Ba3MgIn3 in C2/m, no. 12 by DFT-r2SCAN → states at the Fermi level per eV per atom of its element (Ba 5d) 0.85, states at the Fermi level per eV per atom of its element (In 5s) 0.029, states at the Fermi level per eV per atom of its element (In 5p) 1.16
TiTaNi in Fddd, no. 70 by DFT-r2SCAN → states at the Fermi level per eV per atom of its element (Ti 3d) 1.15, states at the Fermi level per eV per atom of its element (Ta 5d) 0.87, states at the Fermi level per eV per atom of its element (Ni 3d) 0.33
ordered Hf0.5Zr4.5In in P4/mmm, no. 123 by DFT-r2SCAN → states at the Fermi level per eV per atom of its element (Hf 5d) 0.66, states at the Fermi level per eV per atom of its element (Zr 4d) 0.86, states at the Fermi level per eV per atom of its element (In 5s) 0.030, states at the Fermi level per eV per atom of its element (In 5p) 0.30
Ba3In8Al3 in C2/m, no. 12 by DFT-r2SCAN → states at the Fermi level per eV per atom of its element (Ba 5d) 0.44, states at the Fermi level per eV per atom of its element (In 5s) 0.083, states at the Fermi level per eV per atom of its element (In 5p) 0.31, states at the Fermi level per eV per atom of its element (Al 3p) 0.26
Hf3Cu2Ge3 in Cmcm, no. 63 by DFT-r2SCAN → states at the Fermi level per eV per atom of its element (Hf 5d) 0.78, states at the Fermi level per eV per atom of its element (Cu 3d) 0.14, states at the Fermi level per eV per atom of its element (Ge 4s) 0.019, states at the Fermi level per eV per atom of its element (Ge 4p) 0.18
Y4PtZn2Al in R-3m, no. 166 by DFT-r2SCAN → states at the Fermi level per eV per atom of its element (Y 4d) 0.60, states at the Fermi level per eV per atom of its element (Pt 5d) 0.15, states at the Fermi level per eV per atom of its element (Zn 3d) 0.010, states at the Fermi level per eV per atom of its element (Al 3p) 0.32
Ag2SnAsTe4 in P2/m, no. 10 by r2SCAN+rVV10 → states at the Fermi level per eV per atom of its element (Te 5p) 0.21
CaZn9In2 in R-3m by DFT-r2SCAN → states at the Fermi level per eV per atom of its element (Ca 3d) 0.48, states at the Fermi level per eV per atom of its element (Zn 3d) 0.009, states at the Fermi level per eV per atom of its element (In 5s) 0.14, states at the Fermi level per eV per atom of its element (In 5p) 0.33
Ta3Mn4Ga in P4/mmm, no. 123 by DFT-r2SCAN → states at the Fermi level per eV per atom of its element (Ta 5d) 0.27, states at the Fermi level per eV per atom of its element (Mn 3d) 0.29, states at the Fermi level per eV per atom of its element (Ga 4s) 0.045, states at the Fermi level per eV per atom of its element (Ga 4p) 0.18
SrPtAuAl5 in Imm2, no. 44 by DFT-r2SCAN → states at the Fermi level per eV per atom of its element (Sr 4d) 0.23, states at the Fermi level per eV per atom of its element (Pt 5d) 0.16, states at the Fermi level per eV per atom of its element (Au 5d) 0.063, states at the Fermi level per eV per atom of its element (Al 3p) 0.23
Zr6CoZn5 in Immm, no. 71 by DFT-r2SCAN → states at the Fermi level per eV per atom of its element (Zr 4d) 0.77, states at the Fermi level per eV per atom of its element (Co 3d) 0.18, states at the Fermi level per eV per atom of its element (Zn 3d) 0.009
Ca7Sb3N2 in I4/mmm, no. 139 by r2SCAN+rVV10 → states at the Fermi level per eV per atom of its element (Ca 3d) 0.095, states at the Fermi level per eV per atom of its element (Sb 5s) 0.003, states at the Fermi level per eV per atom of its element (Sb 5p) 0.55, states at the Fermi level per eV per atom of its element (N 2p) 0.44